crystal & space group & method & remark & result \\
\hline
Cs2WO4 & Pnma & r2SCAN meta-GGA & - & mean atomic volume 23.5 Å³ per atom \\
orthorhombic AuBiAs6P8 & Pnma, No. 62 & r2SCAN meta-GGA & - & theoretical density 4.79 g/cm3; signed distance to the hull of all other phases (positive above) 39 meV atom⁻¹; atomization energy per atom 3.13 eV per atom \\
orthorhombic lithium calcium copper arsenide LiCa3Cu2As3 & Amm2, No. 38 & r2SCAN meta-GGA & - & electron effective mass 0.19 m_0 \\
NaCoO2 & R3m & r²SCAN+U & - & mean atomic volume 9.4 Å³ per atom \\
TlFeOF2 & P4/mmm & r2SCAN meta-GGA & or more & electron DOS mass 50.00 m_0; minimum directional electron effective mass 50 m_0; electron effective mass in the heaviest direction 50 m_0 \\
rhombohedral zinc scandium niobium oxide Zn2ScNbO6 & R3, No. 146 & r2SCAN meta-GGA & - & high-frequency dielectric constant 4.87; lowest Γ-point optical vibrational wavenumber 70 1/cm; maximum phonon frequency ω_max at Γ (with NAC) 791 1/cm \\
rhombohedral cesium fluoride CsF3 & R-3m, No. 166 & r²SCAN with independent particles and HSE06's gap, at long wavelengths & - & zero-frequency birefringence at the independent-particle level 0.978; index of refraction n(λ → ∞) at the independent-particle level 1.81 \\
Lu3As2Te & Immm & r²SCAN+rVV10 & - & net magnetic moment μ 0.00 μ_B/atom \\
orthorhombic Rb3BrF2 & Immm, No. 71 & r²SCAN, with polar phonons by Feynman's polaron & - & phonon-renormalised electron mass (Fröhlich polaron) 1.433 m_0 \\
rhombohedral potassium thallium bismuth chloride KTl2BiCl6 & R-3, No. 148 & r²SCAN+rVV10 & - & frequency of the lowest-lying optical mode 36 1/cm; maximum vibrational wavenumber 263 1/cm \\
cubic Rb3(SeO4)F & P-43m, No. 215 & r2SCAN meta-GGA & - & formation enthalpy -1.82 eV per atom \\
tetragonal yttrium titanium germanide YTiGe & P4/nmm, No. 129 & r²SCAN, for the best-conducting or the mean polarisation & - & lowest plasmon energy for the most conductive or the average polarisation 15.46 eV \\